{"formula": "amorphous Ga2O3", "case": "O atom (bonded to 4 Ga; to 3 Ga without the defect; 3.09 Å from the defect) at interstitial H (charge -1; as a hydroxyl; nearest metals Ga at 2.6 Å, Ga at 2.6 Å, Ga at 2.8 Å, Ga at 2.8 Å and Ga at 2.9 Å)", "xc": "LAK on r²SCAN geometries", "remark": "such values missed their lab check; a learned potential made the glass; metals trap two of the electrons, and in HSE06 such forms are almost never as stable as charge +1; the sign means little, as η is near 1", "quadrupole coupling C_Q of ¹⁷O [MHz]": -1.87}
{"formula": "CuAu-I Ga0.5Al0.5As", "case": "hydrogen incorporated on the arsenic sublattice, ordered alloy", "xc": "r2SCAN meta-GGA", "Bader charge of the H atom (defect charge +2) [e]": -0.80, "Bader charge of the H atom (defect charge 0) [e]": -0.83, "Bader charge of the H atom (defect charge -2) [e]": -0.85}
{"formula": "gaseous SiCpF3", "case": "name: (cyclopentadienyl)trifluorosilane", "xc": "ωB97X-D3(BJ)", "zero-point energy [eV]": 2.561}
{"formula": "gaseous IrOI2", "case": "name: diiodooxoiridium", "xc": "ωB97M-V//ωB97X-D3(BJ)", "remark": "a ground state's spin is unsure", "change in the cation's energy on relaxing from the neutral's geometry [eV]": -0.11}
{"formula": "surface reaction H2O(ads) + Cl(ads) → HCl(ads) + OH(ads) on Co/Si-terminated CoSi2(110)", "xc": "r²SCAN+rVV10//rev-vdW-DF2", "remark": "not checked against measurements", "reaction energy (each species adsorbed separately) [eV]": 0.41}
{"formula": "gas-phase dissociation HfCp(OH)⁺ → HfCp⁺ + OH", "xc": "ωB97M-V//ωB97X-D3(BJ)", "remark": "not checked against measurements; a ground state's spin is unsure; spin-contaminated", "dissociation energy at 0 K [eV]": 5.62}
{"formula": "gaseous Hf(NMe2)4(NHMe2)", "xc": "PBE0-D3(BJ)", "dipole moment [D]": 3.69, "HOMO energy [eV]": -5.10, "theoretical HOMO-LUMO gap [eV]": 4.69, "zero-point energy [kJ/mol]": 1102.6, "standard entropy at 298 K [J/(mol K)]": 708, "harmonic wavenumber of the strongest infrared band [cm-1]": 2947}
{"formula": "amorphous In-Ga-Zn-O (In:Ga:Zn = 1:1:2)", "case": "O atom (bonded to 2 In and 1 Ga; 3.24 Å from the defect) at an O vacancy holding two H (charge 0; as two H on metals; the missing O was bonded to 1 In, 1 Ga and 2 Zn; nearest metals In at 1.9 Å, Zn at 2.4 Å, Zn at 2.4 Å, Ga at 2.7 Å and Zn at 3.4 Å)", "xc": "r2SCAN meta-GGA", "remark": "not checked against measurements; a learned potential made the glass; includes a lasting rearrangement of the glass; with the core hole its sign may differ", "initial-state O 1s binding-energy shift (relative to its element's mean in the defect-free film) [eV]": 0.02, "initial-state O 1s binding-energy shift (relative to the same atom without the defect) [eV]": -0.08}
{"formula": "H transfer from N2H4* to Me-amd* to form HMe-amd* and NH2NH* on Rh(111)", "case": "HMe-amd: N,N'-dimethylacetamidine, Me-amd: N,N'-dimethylacetamidinate", "xc": "rev-vdW-DF2", "N-H distance in the transition state (breaking bond) [Å]": 1.31, "N-H distance in the transition state (forming bond) [Å]": 1.32, "magnitude of the transition state's imaginary frequency (rigid slab) [cm-1]": 1255, "net Bader charge on the adsorbate in the transition state [e]": -0.40, "zero-point correction to the forward barrier [eV]": -0.15}
{"formula": "gas-phase reaction Bi(OH) → Bi + OH", "xc": "a collision-limit estimate on ωB97M(2)//PBE0-D3(BJ)", "remark": "not checked against measurements", "log10 of an upper bound on the high-pressure rate constant in s⁻¹ (200 °C)": -14.2, "log10 of an upper bound on the high-pressure rate constant in s⁻¹ (300 °C)": -9.1, "log10 of an upper bound on the high-pressure rate constant in s⁻¹ (400 °C)": -5.5}
{"formula": "gas-phase reaction SiMe3(NHiPr) → SiMe3 + NHiPr", "xc": "ωB97M-V//PBE0-D3(BJ)", "remark": "not checked against measurements", "bond dissociation enthalpy at 298 K [kJ/mol]": 436.0, "Gibbs energy of reaction at 298 K and 1 bar [kJ/mol]": 381, "Gibbs energy of reaction at 500 K and 1 bar [kJ/mol]": 341, "Gibbs energy of reaction at 700 K and 1 bar [kJ/mol]": 302}
{"formula": "amorphous In-Zn oxide (In:Zn = 2:1)", "case": "In atom (bonded to 6 O; 3.94 Å from the defect) at an O vacancy (charge +2; the missing O was bonded to 4 In; nearest metals In at 2.0 Å, In at 2.1 Å, In at 2.3 Å, In at 2.6 Å and In at 3.4 Å)", "xc": "LAK on r²SCAN geometries", "remark": "such values missed their lab check, which had only other elements; a learned potential made the glass", "quadrupole coupling C_Q of ¹¹⁵In [MHz]": 78}
{"formula": "Ga and Y co-doped wurtzite AlN (16.7% and 16.7% of cation sites, respectively)", "case": "zero stress, one Al32Ga8Y8N48 special quasirandom structure (SQS)", "xc": "HSE06 hybrid DFT", "remark": "this method missed its lab check", "theoretical band gap (counting any defect levels) [eV]": 4.15}
{"formula": "a-SiO2 with OH coverage of 4.1 nm⁻²", "case": "N atom (in C6H16NSi; bonded to 2 C and Si; accepting an H bond from O) of reacted SiH3(NiPr2) (split into C6H16NSi (on O) and H (on Si)), adsorbate coverage of 0.69 per nm²", "xc": "HSE06 ΔSCF on r²SCAN+rVV10 geometries", "remark": "not checked against measurements; one small patch, and a learned potential made the glass; the surface is metastable, as it has a lower form; other products may be lower", "core-level N 1s binding-energy shift (relative to N bonded to 2 C and Si in gaseous SiH3(NiPr2)) [eV]": 0.69}
{"formula": "cubic gallium monoarsenide", "case": "cobalt incorporated on the gallium sublattice", "xc": "HSE06 hybrid DFT", "distance from the Co atom to its nearest neighbour, As (charge 0) [Å]": 2.40, "displacement of the Co atom from the lattice site (charge 0) [Å]": 0.04, "distance from the Co atom to its nearest neighbour, As (charge -1) [Å]": 2.41, "displacement of the Co atom from the lattice site (charge -1) [Å]": 0.04}
{"formula": "wurtzite AlN containing 8.33 at.% indium relative to total cations", "case": "(0001) thin film, -2% epitaxial strain, one Al44In4N48 SQS supercell, lowest unconstrained path found for ferroelectric switching of 48 f.u.", "xc": "r²SCAN+rVV10", "remark": "not checked against measurements", "switching barrier [meV per formula unit]": 100.7}